Simulation summary

At the vdW-DF level, Y3Si (space group R-3m) shows a computed band gap Eg of 0.00 eV.